DFT results

crystal & space group & system & method & theoretical band gap E$_{g}$ [eV] \\
\hline
C5 Ta3 V2(110) surface & #139 & 8.7 Å film & HSE06 hybrid DFT & 0.00 \\
Co3 O6 Rb1 & - & (010) film, about 13 Å thick (on the ordered crystal's own axes) & r2SCAN meta-GGA & 0.00 \\